Formula & Case & Theory & Remark & Isotropic component of the tin-119 hyperfine tensor [MHz] & Anisotropic ¹¹⁹Sn hyperfine coupling constant b (A∥ = a + 2b) [MHz] \\
\hline
rutile tin dioxide & complex of tin-site niobium and a tin monovacancy, charge -2, spin 1/2, about C1 symmetry, nucleus: Sn with 6 O at 1.94 to 2.10 Å, 4.73 Å from the atom with the most spin & HSE06 & the isotropic part lacks core polarization & 13.2 & -1.10 \\